PW91 predicts that SnGe (Fm-3m) (remark: without LO-TO splitting) has a highest zone-center phonon frequency of 125 cm⁻¹.